## MoTi3Si4 (Pmm2)
PBEsol results
Debye characteristic temperature from elastic data: 540.7 K

## MgBi2Te4 (R-3m), +1.2% shear strain between [0001] and [1-100]
SevenNet-l3i5+D3(BJ) (machine-learned potential) results
energy difference ΔE with respect to the unstrained lattice: 0.366 meV per atom
τ: 0.315 GPa

## GaAlN2 (I-42d), -2.25% biaxial strain in the (001) plane, other dimensions held
DD-r2SCANH results
theoretical minimum vertical band gap: 5.278 eV

## Al3GaSb2Bi2 (Fmm2), -3% uniaxial strain along [010]
PBEsol results
remark: without LO-TO splitting
top zone-centre optical mode: 320 cm-1

## tetragonal TaZnGaGe (#119)
PBEsol results
density of states within about 0.2 eV of the Fermi energy: 0.393 states/eV per atom
mean magnitude of the group velocity on the Fermi surface: 4.470 10⁵ m/s
isotropic shear modulus μ (Hill approximation): 76.47 GPa
Young's modulus (Voigt–Reuss–Hill average): 194.6 GPa
elastic constant C11: 237.0 GPa
elastic constant C12: 145.2 GPa

## tetragonal Y2AsO2 (#139)
PBEsol results
atomic volume: 17.7 A^3/atom

## Rb2AlF6 (P-3m1), on the lattice of K2AlF6
SevenNet-l3i5 (machine-learned potential) results
remark: without LO-TO splitting
top zone-centre optical mode: 505 cm-1

## rhombohedral SiCl3 (#148), at 4 GPa
optPBE-vdW results
theoretical band gap: 4.83 eV